Computed values

| Formula | System | Method | Remark | Ga 2p chemical shift in binding energy, referenced to the average of all Ga sites in the defect-free film [eV] |
|---|---|---|---|---|
| amorphous In-Ga-O with In:Ga = 1:1 | Ga atom (with a share of the trapped electrons; neighbours O at 1.91, 1.93 and 1.94 Å; nearest metal Ga at 2.45 Å; 1.86 Å from the defect) at an O vacancy (charge 0; the missing O was bonded to 3 Ga; nearest metals Ga at 1.4 Å, Ga at 1.9 Å, Ga at 2.3 Å, In at 3.4 Å and Ga at 3.7 Å) | LAK ΔSCF on r²SCAN geometries | not checked against measurements; a learned potential made the glass | -0.48 |